Formula & Space group & Case & Functional & Remark & Result \\
\hline
gaseous Ir(C2H5)Cl3I & - & - & ωB97M-V//ωB97X-D3(BJ) & strong spin-orbit coupling is left out & energy of the triplet relative to the singlet 12.1 kJ/mol \\
CH3O* on I-precovered Mo(110), 5.3 I nm⁻² & - & 1.12 nm² surface supercell & rev-vdW-DF2 & this method missed its lab check on clean surfaces; the layer rearranges into a higher form than its reference, and a lower one may exist & formation energy (against CH4(g), H2O(g) and H2(g)) -0.08 eV; change in adsorption energy from the clean surface (positive if weaker) 0.45 eV \\
bare Ge(001) slab with the (2×1) reconstruction & - & gain peak (mostly the symmetric B-H stretch of BH2 bonded to two Ge) in the infrared difference spectrum (after less before, reacting groups only, field normal to the surface, 20 cm-1 line width) of the step BH3(g) → BH2* + H* (at the two atoms of one dimer (bare Ge and bare Ge)), 2.6 nm² supercell & r2SCAN+rVV10 & other bonds also changed, which the equation doesn't show; the product may have lower forms & harmonic wavenumber 2488 cm-1 \\
quartz (silica) & P3_221 & C_{O}–V_{O} center, spin magnetic moments of 2 and 1 μB in charge states 0 and -1, respectively & DD-r2SCAN & the spin is unsure; such values missed their lab check & relaxation energy (charge 0, from the geometry of charge -1) 1.24 eV; Huang Rhys factor (charge 0, from the geometry of charge -1) 19; effective phonon energy (charge 0, along the 0/-1 configuration coordinate) 55 meV; relaxation energy (charge -1, from the geometry of charge 0) 1.25 eV; Huang Rhys factor (charge -1, from the geometry of charge 0) 18; effective phonon energy (charge -1, along the 0/-1 configuration coordinate) 59 meV \\
aqueous acid attack by H3O⁺ on cluster-modeled GaAs (Ga(OH)2(H2O)-AsH2) with hydrolytic Ga-As bond rupture & - & extra explicit H2O: 2, etchant: 1 mol/L, reaction type: hydrolysis & ωB97M-V/SMD//B3LYP-D4 & this method missed its lab check; includes the metal's uptake of water; the metal may hold too few waters & Gibbs energy of the intermediate relative to the separated reactants (with the bond whole and no new group other than water on the metal, 25 °C) 6.2 kJ/mol; Gibbs energy of the product complex relative to the separated reactants (25 °C) -9.6 kJ/mol \\
V_P near the interface of Al2O3 with the In-terminated (001) face of InP & - & 2.0 Å into the InP from interface 1, its upper cation-terminated (001) face against Al2O3 & TASK & one site in one model; a metastable level in HSE06; the same calculation in HSE06 missed its lab check & transition level above valence band of InP (+3/+2) 0.13 eV \\
bare TiN(100) & - & ordered monolayer of the phosphonic acid C11H25O4P (R-PO(OH)2 → RPO3H* + ½ H2, R = 11-hydroxyundecyl), 4.48 molecules per nm², 2 per cell & rev-vdW-DF2 & - & number of gauche bonds in the tails 0 per cell; mean number of bonds to the surface 2 per molecule; mean bond length from the molecule's O to the surface's Ti 2.07 Å \\
zircon-type hafnium silicate & - & Mn_{Hf}, charge +2, spin 5/2, about Cs symmetry, nucleus: Si with 4 O at 1.60 to 1.64 Å, 3.51 Å from the atom with the most spin & r2SCAN on HSE06 geometries & the isotropic part lacks core polarization & isotropic ²⁹Si hyperfine coupling a 9.15 MHz; axial ²⁹Si hyperfine coupling b (A∥ = a + 2b) 0.30 MHz \\
ZrO2 in the tetragonal P42/nmc structure with Y replacing 6.25% of the cations and H replacing 3.12% of the anions & - & no applied stress, one SQS realization with cell contents Zr30Y2O62H2 & r2SCAN+rVV10 & this method missed its lab check & mean static permittivity (at fixed strain) 44.1; lowest principal static permittivity (at fixed strain) 19.4; middle principal static permittivity (at fixed strain) 54.9; highest principal static permittivity (at fixed strain) 57.9 \\
rutile germanium dioxide & P4_2/mnm & N_{O}–N_{O} center, lowest-energy configuration for each charge state & DD-r2SCAN & the supercell may bias an open shell's anisotropy; not checked against measurements & lowest principal value of the elastic dipole (positive if it expands the crystal) (charge -1, Fermi level at the valence band top) 5.2 eV; middle principal value of the elastic dipole (positive if it expands the crystal) (charge -1, Fermi level at the valence band top) 9.3 eV; highest principal value of the elastic dipole (positive if it expands the crystal) (charge -1, Fermi level at the valence band top) 11.2 eV \\
layered hexagonal (held flat) GaN with Li on 16.7% of the cation sites and Nb on 16.7% of the cation sites & - & stress-free, one quasi-random Ga32Li8Nb8N48 cell & r2SCAN+rVV10 & - & effective coordination number of Ga 3.7; mean bond length of Ga 1.957 Å; effective coordination number of Li 4.1; mean bond length of Li 2.082 Å; effective coordination number of Nb 4.1; mean bond length of Nb 1.978 Å \\
ligand substitution reaction [Ce(H2O)8]³⁺ + CH4N2O → [Ce(CH4N2O)(H2O)7]³⁺ + H2O in water & - & ligand, in any protonation state: urea & ωB97M-V/SMD//B3LYP-D4 with no outer waters & this method missed its lab check; the method's mean absolute error on like measurements is 9.3 log units & log10 of the binding constant at 25 °C 0.8; standard Gibbs energy of reaction at 25 °C -4.6 kJ/mol \\
H2O2 + Si(OH)3(OIn(OH)2(H2O)) → In(OH)2(OOH)(H2O) + Si(OH)4 (in water) & - & un-ionized molecules at 1 M in pure water, without explicit solvation & PBE0-D3(BJ)/SMD//B3LYP-D4 & checked against only a few measurements & Gibbs energy of reaction at 25 °C 25.5 kJ/mol \\
Ni & Fm-3m & (3 -1 1) surface, unreconstructed, vicinal to (100) & PBEsol & not checked against measurements & work function 4.81 eV \\
reaction intermediate of Si-N bond cleavage by H3PO4 in water for Si(NH2)3-NH2, a molecular cluster model of silicon nitride & - & 2 further explicit waters, etchant at 1 mol/L, associative path; at this point: adduct & ωB97M-V/SMD//B3LYP-D4 & - & Si-N Wiberg bond order (bond to the leaving group) 0.44; intrinsic atomic orbital charge on the central Si 1.74 e; intrinsic atomic orbital charge on the leaving N -0.76 e; Si-O Wiberg bond order (new bond) 0.63 \\
arsenic dangling bond with two Ga neighbours and one Al neighbour plus an added F atom, near an Al2O3/GaAs(001) (As-terminated) interface & - & depth 1.0 Å in GaAs from interface 2, between its lower As-terminated (001) face and Al2O3 & HISS & one site in one model; the site was built around H, so may be tight; a lower structure may be missing; the passivant also bonds to other atoms; not checked against measurements & binding energy (positive if bound) relative to a free F atom (Fermi level at the VBM of GaAs) 2.82 eV \\
polar orthorhombic (Pca21) HfO2 with Sc on 12.5% of the cation sites and W on 6.25% of the cation sites & - & stress-free, one quasi-random Hf26Sc4W2O64 cell & r²SCAN & - & mean static permittivity (at fixed strain) 23.3; static permittivity along the long axis a (at fixed strain) 19.7; static permittivity along b (at fixed strain) 25.8; static permittivity along the polar axis c (at fixed strain) 24.4 \\
molecule of O2 occupying an interstice in an amorphous oxide of In and Zn in the atomic ratio 1:2 & - & averaged over sites bordering voids & r²SCAN & a learned potential made the glass; not checked against measurements, and a related check on crystals missed & effective correlation energy U 0.41 eV \\
amorphous indium gallium oxide with an atomic In:Ga ratio of 1:2 & - & O atom (bonded to 2 In and 1 Ga at 1.79 to 2.17 Å) (the lower in coupling of 2 such), pristine structure from quench run 3 & r2SCAN with semicore states & such values missed their lab check; a learned potential made the glass & quadrupole coupling C_Q of ¹⁷O -3.69 MHz \\
wurtzite GaN & P63mc & interstitial Fe, charge +3, 5 unpaired electrons, no free-carrier scattering, 1e20 defects/cm³ & PBEsol (partly with r2SCAN force constants) + T-matrix and Boltzmann transport & the same calculation in r2SCAN missed its lab check on dopants that give free carriers; the defect's scattering is probably a little low; leaves out scattering by the defect's spin or reorientation & mean phonon-defect scattering rate from the force-constant change alone (1 THz) 0.063 ns⁻¹; mean phonon-defect scattering rate from the force-constant change alone (1.5 THz) 0.39 ns⁻¹; mean phonon-defect scattering rate from the force-constant change alone (2 THz) 1.7 ns⁻¹; mean phonon-defect scattering rate from the force-constant change alone (3 THz) 29 ns⁻¹; mean phonon-defect scattering rate from the force-constant change alone (4 THz) 120 ns⁻¹; mean phonon-defect scattering rate from the force-constant change alone (6 THz) 140 ns⁻¹ \\
zircon (ZrSiO4) & - & V_{Zr}, net magnetization 0 μB (q = 0), 1 μB (q = -1), metastable geometry for q = -1 & DD-r2SCAN & a lower electronic state was found; one charge is never the lowest (negative U); such values missed their lab check & relaxation energy (charge 0, from the geometry of charge -1) 2.47 eV; Huang Rhys factor (charge 0, from the geometry of charge -1) 37; effective phonon energy (charge 0, along the 0/-1 configuration coordinate) 64 meV; relaxation energy (charge -1, from the geometry of charge 0) 4.15 eV; Huang Rhys factor (charge -1, from the geometry of charge 0) 100; effective phonon energy (charge -1, along the 0/-1 configuration coordinate) 38 meV \\
V_O defect in the interface region of a-HfO2 on a-In2O3 & - & d = 1.0 Å from interface 1 into a-HfO2, first shell 3 Hf / 1 In & HSE06 & one site in one model; not converged with the cell's size; a lower structure may be missing; this method missed its lab check & effective correlation energy U (charge +1) -0.24 eV \\
the gas-phase abstraction Ni(tmeda)Cl2 + OH → Ni(CH3N(CH2)CH2CH2N(CH3)CH3)Cl2 + H2O & - & tmeda: tetramethylethylenediamine & ωB97X-D3(BJ) & - & C-H distance (reacting bond in the first reactant) 1.10 Å; C-H Mayer bond order (reacting bond in the first reactant) 0.94; Hirshfeld charge on the Ni in the first reactant 0.28 e; Hirshfeld charge on the C at the reaction site in the first reactant -0.06 e \\
amorphous InGaZnO_x (In/Ga/Zn molar ratio 10/1/1) & - & O atom (bonded to 3 In and 1 Ga at 2.00 to 2.36 Å), pristine structure from quench run 6 & LAK on r2SCAN geometries & such values missed their lab check; a learned potential made the glass & quadrupole coupling C_Q of ¹⁷O 1.51 MHz \\